{"formula": "triclinic LiAlPO₅H", "sg": "P1̄", "xc": "r²SCAN", "electron mass (at 19° from [110]) [m_e]": 0.50, "electron mass (at 26° from [1−1−1]) [m_e]": 0.52, "electron mass (at 17° from [101]) [m_e]": 0.55}
{"formula": "Zr2FePdBi2", "sg": "I-42d", "xc": "r²SCAN", "bulk modulus [GPa]": 124}
{"formula": "hexagonal Ru₆ScGe₆", "sg": "P6/mmm", "xc": "r²SCAN", "quadrupole coupling size (Ru) [MHz]": 51.1, "highest NQR line (Ru) [MHz]": 13.7}
{"formula": "orthorhombic GaCo₂Mn₂Ge", "sg": "Pmc2₁", "xc": "r²SCAN", "states at the Fermi level per eV per atom of its element (Mn 3d)": 0.30, "states at the Fermi level per eV per atom of its element (Co 3d)": 0.71, "states at the Fermi level per eV per atom of its element (Ga 4s)": 0.030, "states at the Fermi level per eV per atom of its element (Ga 4p)": 0.24, "states at the Fermi level per eV per atom of its element (Ge 4s)": 0.036, "states at the Fermi level per eV per atom of its element (Ge 4p)": 0.22}
{"formula": "monoclinic C₁₅H₁₄O₅", "sg": "P2₁", "xc": "r²SCAN+rVV10", "hole mass (along b) [m_e]": 14}
{"formula": "trigonal SnCrAgCl₆", "sg": "P312", "xc": "r²SCAN+U+rVV10", "calculated least direct gap [eV]": 1.34, "calculated band gap with spin-orbit coupling [eV]": 1.10}
{"formula": "triclinic CaHAt₂", "sg": "P1̄", "xc": "r²SCAN+rVV10", "electrons per atom (filled shells, H 1s)": 1.0, "band centre from the valence band top (filled shells, H 1s) [eV]": -4.98, "electrons per atom (filled shells, At 6p)": 5.6, "band centre from the valence band top (filled shells, At 6p) [eV]": -1.11}
{"formula": "Ti4Nb3", "sg": "P21/m", "xc": "r²SCAN", "nearest neighbours (Nb–Nb) [Å]": 2.75, "nearest neighbours (Ti–Ti) [Å]": 2.78, "nearest neighbours (Ti–Nb) [Å]": 2.79}
{"formula": "tetragonal Sn₂Ir₂Ba", "sg": "I4/mmm", "xc": "r²SCAN", "remark": "metallic, and in good metals electrons carry most of the heat", "bulk over shear modulus": 3.57, "longitudinal sound speed [km/s]": 3.75, "transverse sound speed [km/s]": 1.69, "mean sound speed [km/s]": 1.91, "Debye temperature [K]": 199, "minimum lattice thermal conductivity [W/(m K)]": 0.49}
{"formula": "tetragonal SnNi₆Se₂", "sg": "I4mm", "xc": "r²SCAN", "remark": "metallic, and in good metals electrons carry most of the heat", "bulk over shear modulus": 2.36, "longitudinal sound speed [km/s]": 4.92, "transverse sound speed [km/s]": 2.56, "mean sound speed [km/s]": 2.87, "Debye temperature [K]": 355, "minimum lattice thermal conductivity [W/(m K)]": 0.97}
{"formula": "orthorhombic ZnY₂Si₃", "sg": "Imm2", "xc": "r²SCAN", "elastic constant (C44) [GPa]": 72.8, "elastic constant (C55) [GPa]": 69.6, "elastic constant (C66) [GPa]": 67.9}
{"formula": "monoclinic Ga₃Mg₃Sc₂", "sg": "Pm", "xc": "r²SCAN", "colour CIELAB (L*)": 80, "colour CIELAB (a*)": 0.00, "colour CIELAB (b*)": 0.00, "colour CIELAB (C*)": 0.00}
{"formula": "Na2USnTe4", "sg": "P2/m", "xc": "r²SCAN+rVV10", "effective density of valence states at 300 K [per cm³]": 8.3e+18, "distance to the next valence band of its spin [eV]": 0.56, "distance to the valence top of the other spin [eV]": 0.07}
{"formula": "orthorhombic Au₄CaSi", "sg": "Cmcm", "xc": "r²SCAN", "electrons per atom (filled shells, Au 5d)": 9.7, "band centre from the Fermi level (filled shells, Au 5d) [eV]": -4.78, "electrons per atom (filled shells, Si 3p)": 3.3, "band centre from the Fermi level (filled shells, Si 3p) [eV]": -4.17}
{"formula": "orthorhombic Cu₂Ca₃", "sg": "Cmc2₁", "xc": "r²SCAN+rVV10", "volume [Å³ per atom]": 27.3}
{"formula": "monoclinic Hg₃H₂As₂O₈", "sg": "C2/c", "xc": "r²SCAN+rVV10", "electron mass (at 4° from the normal to the ab plane) [m_e]": 0.36, "electron mass (along b) [m_e]": 1.1, "electron mass (at 4° from a) [m_e]": 1.8}
{"formula": "Sr2Au2Zn", "sg": "Immm", "xc": "r²SCAN", "reflectance (450 nm) [%]": 55, "reflectance (550 nm) [%]": 65, "reflectance (633 nm) [%]": 71, "reflectance (650 nm) [%]": 71}
{"formula": "tetragonal Ga₄ZnNi₃La₂", "sg": "P4̄m2", "xc": "r²SCAN", "plasma frequency [eV]": 4.14, "rms Fermi velocity [×10⁵ m/s]": 3.89, "resistivity times mean free path [×10⁻¹⁶ Ω m²]": 12.0, "lowest plasma frequency [eV]": 3.01, "highest plasma frequency [eV]": 4.61, "resistivity times mean free path along best axis [×10⁻¹⁶ Ω m²]": 9.77}
{"formula": "monoclinic PtH₂Cl₆", "sg": "C2/c", "xc": "r²SCAN+rVV10", "nearest neighbours (H–Cl) [Å]": 1.30, "nearest neighbours (Pt–Cl) [Å]": 2.28}
{"formula": "rhombohedral Ni₉ScLa₂", "sg": "R3̄m", "xc": "r²SCAN", "bulk modulus [GPa]": 131}
{"formula": "cubic Cr₂Ca₃Si₃O₁₂", "sg": "Ia3̄d", "xc": "r²SCAN+U", "quadrupole coupling size (Cr) [MHz]": 3.43, "highest NQR line (Cr) [MHz]": 1.72, "field gradient Vzz (Si) [×10²¹ V/m²]": -1.45, "field gradient's asymmetry (Si)": 0.00, "field gradient Vzz (O) [×10²¹ V/m²]": 6.86, "field gradient's asymmetry (O)": 0.52}
{"formula": "trigonal Ca₉Sb₃N₂", "sg": "P3̄m1", "xc": "r²SCAN+rVV10", "bulk modulus [GPa]": 51}
{"formula": "trigonal ZnAu₆Y₂", "sg": "P3̄m1", "xc": "r²SCAN", "mean Bader basin volume (Y) [Å³]": 15.0, "mean Bader basin volume (Au) [Å³]": 23.0, "mean Bader basin volume (Zn) [Å³]": 11.8}
{"formula": "La5Pt2Sb", "sg": "I4/mcm", "xc": "r²SCAN", "states at the Fermi level [per eV per atom]": 0.84}
{"formula": "monoclinic RuLaSr₂O₆", "sg": "P2₁/c", "xc": "r²SCAN", "electrons per atom (filled shells, O 2p)": 5.0, "band centre from the valence band top (filled shells, O 2p) [eV]": -2.29}
{"formula": "BaMg2Pt2", "sg": "I4/mmm", "xc": "r²SCAN", "remark": "metallic, and in good metals electrons carry most of the heat", "bulk over shear modulus": 2.38, "longitudinal sound speed [km/s]": 3.60, "transverse sound speed [km/s]": 1.87, "mean sound speed [km/s]": 2.09, "Debye temperature [K]": 220, "minimum lattice thermal conductivity [W/(m K)]": 0.51}
{"formula": "MnPa2Se6", "sg": "P21/c", "xc": "r²SCAN", "volume [Å³ per atom]": 23.9}
{"formula": "orthorhombic CaSrSi₃", "sg": "Cmcm", "xc": "r²SCAN", "reflectance (450 nm) [%]": 36, "reflectance (550 nm) [%]": 22, "reflectance (633 nm) [%]": 32, "reflectance (650 nm) [%]": 35}
{"formula": "FePt2O6", "sg": "P-31m", "xc": "r²SCAN", "volume [Å³ per atom]": 10.7}
{"formula": "monoclinic GaBeNaCl₄", "sg": "P2₁/m", "xc": "r²SCAN", "quadrupole coupling size (Be) [MHz]": 0.128, "highest NQR line (Be) [MHz]": 0.064, "field gradient Vzz (Ga) [×10²¹ V/m²]": -1.57, "field gradient's asymmetry (Ga)": 0.38, "quadrupole coupling size (Ga) [MHz]": 6.48, "highest NQR line (Ga) [MHz]": 3.32}
{"formula": "orthorhombic Zr₂TeSe₂", "sg": "Immm", "xc": "r²SCAN+rVV10", "electrons per atom (filled shells, Zr 4d)": 3.0, "band centre from the Fermi level (filled shells, Zr 4d) [eV]": -3.38, "electrons per atom (filled shells, Te 5s)": 1.7, "band centre from the Fermi level (filled shells, Te 5s) [eV]": -11.88, "electrons per atom (filled shells, Te 5p)": 4.5, "band centre from the Fermi level (filled shells, Te 5p) [eV]": -3.33}
{"formula": "trigonal CdCu₂Cs₃Br₉", "sg": "P3̄m1", "xc": "r²SCAN+U+rVV10", "plasma frequency [eV]": 1.61, "rms Fermi velocity [×10⁵ m/s]": 3.28, "resistivity times mean free path [×10⁻¹⁶ Ω m²]": 68.0, "lowest plasma frequency [eV]": 1.45, "highest plasma frequency [eV]": 1.68, "resistivity times mean free path along best axis [×10⁻¹⁶ Ω m²]": 62.3}